{"compound": "HgNaI3", "space_group": "No. 12", "method": "DFT-PBEsol", "formation energy [eV per atom]": -0.8}
{"compound": "GaAlTeSSe", "space_group": "P1", "method": "r²SCAN+D3(BJ)", "formation energy [eV per atom]": -0.8}
{"compound": "NiAgSb2", "space_group": "No. 164", "method": "SevenNet-0 (machine-learned potential)", "formation energy [eV per atom]": -0.1}
{"compound": "Cu2MgSiTe3Se", "space_group": "No. 8", "method": "PET-OMat-S (machine-learned potential)", "formation energy [eV per atom]": -0.3}
{"compound": "ordered Ga1.5Al0.5PBi", "space_group": "No. 38", "method": "r²SCAN+D3(BJ)-ATM", "remark": "doubtful: it includes the strain energy of another functional's geometry", "formation energy [eV per atom]": -0.2}
{"compound": "CdNaPS4", "space_group": "No. 82", "method": "DFT-PBEsol", "formation energy [eV per atom]": -0.6}
{"compound": "VZr2C3", "space_group": "No. 123", "method": "DFT-r2SCAN", "formation energy [eV per atom]": -0.7}
{"compound": "TiAgYS4", "space_group": "No. 74", "method": "PET-OMAD-S+D3(BJ) (machine-learned potential)", "formation energy [eV per atom]": -1.4}
{"compound": "ZnSnSeTe", "space_group": "No. 186", "method": "MS1", "remark": "doubtful: it includes the strain energy of another functional's geometry", "formation energy [eV per atom]": -0.3}
{"compound": "Pb3Bi2S6", "space_group": "R-3m", "method": "SCAN+rVV10", "formation energy [eV per atom]": -0.5}
{"compound": "ordered Cd0.25Zn0.75Se0.25Te0.75", "space_group": "No. 38", "method": "DFT-PBEsol", "formation energy [eV per atom]": -0.4}
{"compound": "TiSn2S5Se", "space_group": "No. 8", "method": "DFT-PBEsol", "remark": "doubtful: it includes the strain energy of another functional's geometry", "formation energy [eV per atom]": -0.7}